The (11-20) surface of Ti4CdAlC2 in P-6m2 (4.6 Å film) was studied in PBEsol, where its theoretical band gap equals 0.00 eV.
Within PBE, the (110) surface of Sn2GeSi in C2/m (6.1 Å film, hydrogen-capped) is found to have a theoretical band gap of 1.56 eV.
TaNbO<sub>5</sub> in P2/m, #10 was studied in PBE, where its theoretical band gap equals 2.55 eV.
BiSbTe3 in R-3m was studied in revPBE+D3(BJ) (remark: doubtful: the gap is so narrow that the bands may be crossed or inverted), where its theoretical band gap equals 0.10 eV.